Computed values

| Compound | Case | Functional | Result |
|---|---|---|---|
| intermediate in the aqueous oxidation of the Si-Si bond of Si(OH)F-Si on an edge of a ten-atom cage cut from silicon and capped with H, as on a (100) face (a cluster model of silicon) by peracetic acid | 3 further explicit waters, etchant at 1 mol/L, multistep oxidation; at this point: adduct | ωB97M-V/SMD//B3LYP-D4 | Wiberg index of the scissile Si–Si bond to the leaving group 0.86; central Si atomic charge (IAO) 1.18 e; IAO-derived partial atomic charge on the Si being displaced -0.04 e |
| first transition state in the aqueous cleavage of the Si-Si bond of Si(SiH3)F2-SiH3 (a cluster model of silicon) by HF | 2 further explicit waters, etchant at 1 mol/L, associative path; at this point: Si-F forms and H transfer | ωB97M-V/SMD//B3LYP-D4 | Wiberg index of the scissile Si–Si bond to the leaving group 0.94; central Si atomic charge (IAO) 1.15 e; IAO-derived partial atomic charge on the Si being displaced 0.37 e; Wiberg bond order of the Si–F bond being formed 0.18 |
| first transition state in the aqueous oxidation of the Si-Si bond of SiHF2-SiH3 (a cluster model of silicon) by peracetic acid | 3 further explicit waters, etchant at 1 mol/L, multistep oxidation; at this point: Si-O forms and H transfer | ωB97M-V/SMD//B3LYP-D4 | Wiberg index of the scissile Si–Si bond to the leaving group 0.94; central Si atomic charge (IAO) 1.31 e; IAO-derived partial atomic charge on the Si being displaced 0.32 e; Wiberg bond order of the Si–O bond being formed 0.30 |
| second transition state in the aqueous oxidation of the Si-Si bond of Si(OH)3-SiH3 (a cluster model of silicon) by H2O2 | 1 further explicit water, etchant at 1 mol/L, multistep oxidation; at this point: Si-O forms, Si-Si breaks, O-O breaks and H transfer | ωB97M-V/SMD//B3LYP-D4 | Wiberg index of the scissile Si–Si bond to the leaving group 0.65; central Si atomic charge (IAO) 1.62 e; IAO-derived partial atomic charge on the Si being displaced 0.30 e |
| intermediate in the aqueous cleavage of the Si-Si bond of SiH2(OH)-SiH2F (a cluster model of silicon) by water | 3 further explicit waters, in pure water, associative path; at this point: adduct | ωB97M-V/SMD//B3LYP-D4 | Wiberg index of the scissile Si–Si bond to the leaving group 0.94; central Si atomic charge (IAO) 0.97 e; IAO-derived partial atomic charge on the Si being displaced 0.72 e |
| second transition state in the aqueous cleavage of the Si-Si bond of SiH(GeH3)(SiH3)-SiH3 (a cluster model of SiGe) by OH⁻ | 3 further explicit waters, etchant at 1 mol/L, associative path; at this point: Si-Si breaks | ωB97M-V/SMD//B3LYP-D4 | Wiberg index of the scissile Si–Si bond to the leaving group 0.33; central Si atomic charge (IAO) 0.59 e; IAO-derived partial atomic charge on the Si being displaced -0.15 e |
| third transition state in the aqueous cleavage of the Si-Si bond of Si(OSiH3)3-SiH3 (a cluster model of silicon under its native oxide) by water | 3 further explicit waters, in pure water, associative path; at this point: Si-Si breaks and H transfer | ωB97M-V/SMD//B3LYP-D4 | Wiberg index of the scissile Si–Si bond to the leaving group 0.20; central Si atomic charge (IAO) 1.88 e; IAO-derived partial atomic charge on the Si being displaced -0.23 e |
| second intermediate in the aqueous oxidation of the Si-Si bond of Si(SiH3)2F-SiH3 (a cluster model of silicon) by HO2⁻ | 3 further explicit waters, etchant at 1 mol/L, multistep oxidation; at this point: with the bond whole | ωB97M-V/SMD//B3LYP-D4 | Wiberg index of the scissile Si–Si bond to the leaving group 0.89; central Si atomic charge (IAO) 0.50 e; IAO-derived partial atomic charge on the Si being displaced 0.53 e |
| first transition state in the aqueous oxidation of the Si-Si bond of SiH(OH)2-SiH3 (a cluster model of silicon) by H2O2 | 3 further explicit waters, etchant at 1 mol/L, multistep oxidation; at this point: Si-O forms and 3 H transfers | ωB97M-V/SMD//B3LYP-D4 | Wiberg index of the scissile Si–Si bond to the leaving group 0.85; central Si atomic charge (IAO) 1.25 e; IAO-derived partial atomic charge on the Si being displaced 0.25 e; Wiberg bond order of the Si–O bond being formed 0.44 |
| the first intermediate in the aqueous cleavage of the Si-Si bond of SiH2(OH)-SiH(SiH3)2 (a cluster model of silicon) by F⁻ | 3 further explicit waters, etchant at 1 mol/L, associative path; at this point: adduct | ωB97M-V/SMD//B3LYP-D4 | Wiberg index of the scissile Si–Si bond to the leaving group 0.91; central Si atomic charge (IAO) 0.96 e; IAO-derived partial atomic charge on the Si being displaced -0.06 e; WBI of the newly formed Si–F bond 0.40 |
| first transition state in the aqueous oxidation of the Si-Si bond of SiH-Si across the dimer of a nine-atom cage cut from Si(100) and capped with H (a cluster model of silicon) by HO2⁻ | 3 further explicit waters, etchant at 1 mol/L, multistep oxidation; at this point: Si-O forms | ωB97M-V/SMD//B3LYP-D4 | Wiberg index of the scissile Si–Si bond to the leaving group 0.95; central Si atomic charge (IAO) 0.03 e; IAO-derived partial atomic charge on the Si being displaced 0.21 e |
| first transition state in the aqueous cleavage of the Si-Si bond of SiH(GeH3)2-SiH3 (a cluster model of SiGe) by HF2⁻ | 3 further explicit waters, etchant at 1 mol/L, associative path; at this point: Si-F forms and 2 H transfers | ωB97M-V/SMD//B3LYP-D4 | Wiberg index of the scissile Si–Si bond to the leaving group 0.99; central Si atomic charge (IAO) 0.30 e; IAO-derived partial atomic charge on the Si being displaced 0.39 e; Wiberg bond order of the Si–F bond being formed 0.16 |
| the first intermediate in the aqueous cleavage of the Si-Si bond of SiF-Si under the dimer of a nine-atom cage cut from Si(100) and capped with H (a cluster model of silicon) by F⁻ | 3 further explicit waters, etchant at 1 mol/L, associative path; at this point: adduct | ωB97M-V/SMD//B3LYP-D4 | Wiberg index of the scissile Si–Si bond to the leaving group 0.81; central Si atomic charge (IAO) 0.84 e; IAO-derived partial atomic charge on the Si being displaced 0.07 e |
| first transition state in the aqueous cleavage of the Si-Si bond of SiH2(SiH3)-SiH3 (a cluster model of silicon) by F⁻ | 3 further explicit waters, etchant at 1 mol/L, associative path; at this point: Si-F forms | ωB97M-V/SMD//B3LYP-D4 | Wiberg index of the scissile Si–Si bond to the leaving group 0.98; central Si atomic charge (IAO) 0.38 e; IAO-derived partial atomic charge on the Si being displaced 0.37 e; Wiberg bond order of the Si–F bond being formed 0.16 |
| first intermediate in the aqueous cleavage of the Si-Si bond of SiF3-Si(SiH3)3 (a cluster model of silicon) by OH⁻ | 3 further explicit waters, etchant at 1 mol/L, associative path; at this point: adduct | ωB97M-V/SMD//B3LYP-D4 | Wiberg index of the scissile Si–Si bond to the leaving group 0.82; central Si atomic charge (IAO) 1.70 e; IAO-derived partial atomic charge on the Si being displaced -0.29 e; WBI of the newly formed Si–O bond 0.71 |
| second transition state in the aqueous oxidation of the Si-Si bond of Si(SiH3)2(OH)-SiH3 (a cluster model of silicon) by H2O2 | 1 further explicit water, etchant at 1 mol/L, multistep oxidation; at this point: Si-O forms, Si-Si breaks, O-O breaks and 2 H transfers | ωB97M-V/SMD//B3LYP-D4 | Wiberg index of the scissile Si–Si bond to the leaving group 0.79; central Si atomic charge (IAO) 0.76 e; IAO-derived partial atomic charge on the Si being displaced 0.34 e |